First-principles data

1. rhombohedral SnTlBr3 (space group R3c, #161), cesium replacing thallium (Cs_{Tl}), 1 in 6: RS-DDH calculated widest band gap in the vicinity of the Fermi level 2.084 eV, calculated HOMO-LUMO gap 2.084 eV
2. (1 0 0)-oriented orthorhombic Zn3Ca2 surface (space group Immm, #71), 4.4 Å film: HSE06 (remark: doubtful) electronic density of states near the Fermi level (within about 0.2 eV) 0.791 states/eV per atom
3. VPtB (space group Cmcm), (100) surface, 9.3 Å film: r²SCAN+SOC work function φ 4.80 eV
4. trigonal Al2InPAs2 (space group P3m1, #156), neutral arsenic-on-indium antisite defect (As_{In}) (next to 3 As and 1 P), 48-atom cell, from the pure elements: PBEsol formation energy E_f 1.31 eV
5. SrMgPtGa2 (space group C2), Ca substituting for Sr, 1 in 5: HSE06 electronic density of states near the Fermi level (within about 0.4 eV) 0.424 states/eV per atom
6. A15 trichromium silicide: WC electronic density of states near the Fermi level (within about 0.4 eV) 0.686 states/eV per atom
7. Ba3In2P4 (space group C2/c): HSE06 calculated widest band gap in the vicinity of the Fermi level 1.839 eV, calculated HOMO-LUMO gap 1.839 eV
8. ScRu2Bi, (110) film, about 9 Å thick: r2SCAN work function φ 3.99 eV
9. Ag2HgGeSTe3 (space group Cm), Br substituting for S, 1 in 4: HSE06 calculated widest band gap in the vicinity of the Fermi level 0.585 eV, calculated HOMO-LUMO gap 0.000 eV
10. orthorhombic GaInTe3 (space group Cmc2_1, #36): HSE06+D3(BJ) strong optical absorption onset E_onset at 10 μm⁻¹ 1.968 eV, reflectance at 589 nm 36.18 %, index of refraction n for 589 nm light 3.903, imaginary refractive index (589 nm) 0.651, index of refraction n for 193 nm light 1.428
11. RhPtCu2 (space group P4/mmm), neutral Pt vacancy, 32-atom cell, from the pure elements: r²SCAN+SOC (remark: doubtful: it includes the strain energy of another functional's geometry) formation energy E_f 1.59 eV
12. monoclinic Sn4La4Zn3Mg (space group C2/m, #12): PET-OMat-S (machine-learned potential) V/N 27.3 A^3/atom
13. monoclinic Pd2SrBaTe2 (space group Pc, #7): LDA (remark: doubtful: the gap is so narrow that the bands may be crossed or inverted) calculated band gap Eg 0.09 eV
14. cubic Pd3U3Sb4 (space group I-43d, #220), silicon replacing antimony (Si_{Sb}), 12.5% Si: PBEsol a-axis lattice constant 9.520 Å, ⟨d⟩ from the doped site to its 3 NNs 2.529 Å, per-atom volume change ΔV/V0 -2.058 %
15. Cd6Se5Te (space group P31m), (10-10) surface, 13.1 Å film: HSE06 ionization potential 6.24 eV
16. orthorhombic Mg5Si3 (space group Fmmm, #69), germanium replacing silicon (Ge_{Si}) (5-fold site), 1 in 12: PBEsol electronic density of states near the Fermi level (within about 0.4 eV) 0.351 states/eV per atom
17. (1 0 1)-oriented tetragonal CuUSb2 surface (space group P4/nmm, #129), 7.8 Å film: BEEF-vdW electronic density of states near the Fermi level (within about 0.2 eV) 1.267 states/eV per atom, spin polarisation near the Fermi level 69.90 %, maximum local spin moment 2.540 μB
18. TiNbCo2Cu (space group Pmc21): PBEsol (remark: doubtful: the cell and its end members may not have kept one structure) Ti2Co2Cu–Nb2Co2Cu mixing energy (P4/mbm endmembers as reference) 4.554 meV/atom
19. CsCl-type iron monosilicide, arsenic replacing iron (As_{Fe}), 1 in 16: SevenNet-l3i5 (machine-learned potential) substitution energy E_sub 4.32 eV
20. cubic copper(I) tetracyanoborate (space group P-43m, #215), antimony replacing carbon (Sb_{C}), 1 in 16: r2SCAN total magnetization of the cell 1 μB, maximum local spin moment 0.269 μB
21. In7P2As4Sb (space group P1), neutral As vacancy (site 3 of 4), 42-atom cell: HSE06 calculated HOMO-LUMO gap 0.000 eV
22. Cd4HgSeTe4 (space group Imm2), (100) surface, 9.1 Å film: TASK calculated Eg^dir 2.136 eV
23. PdZn3 (space group I4/mmm), (100) surface, 9.2 Å film: r2SCAN electronic density of states near the Fermi level (within about 0.2 eV) 0.307 states/eV per atom
24. cubic PdPtHfMg (space group F-43m, #216), neutral hafnium-on-platinum antisite defect (Hf_{Pt}), 32-atom cell: LDA electronic density of states near the Fermi level (within about 0.4 eV) 0.642 states/eV per atom
25. orthorhombic Li2Rb3I5 (space group Immm, #71): HISS calculated Eg^dir 4.818 eV, hole conductivity effective mass (directional harmonic mean) 0.954 m₀
26. cubic Rh7Lu4Ge6 (space group Im-3m, #229), neutral lutetium self-interstitial (Lu_{i}), 34-atom cell: r2SCAN electronic density of states near the Fermi level (within about 0.4 eV) 0.335 states/eV per atom
27. Pt2Cu (space group Cmcm), (001) surface, 9.7 Å film: rMS-RPBEl work function φ 5.27 eV
28. Ti3AsSe3 (space group P63/m), (11-20) surface, 9.8 Å film: LDA work function φ 4.55 eV
29. orthorhombic SiGe (space group Pmmn, #59), gallium replacing silicon (Ga_{Si}), 1 in 16: PET-MAD-S 1.6 (machine-learned potential) substitution energy E_sub 0.03 eV
30. Sr2MgIn2 (space group P4/mbm): r²SCAN+D3(BJ) V/N 32.7 A^3/atom
31. Pt2Cu3 (space group P42/m): MEAM (force field) min. optical phonon freq. at Γ (imag. as negative) 89.21 cm^-1
32. rhombohedral PbCsAs (space group R3m, #160): r2SCAN hole conductivity effective mass (directional harmonic mean) 0.404 m₀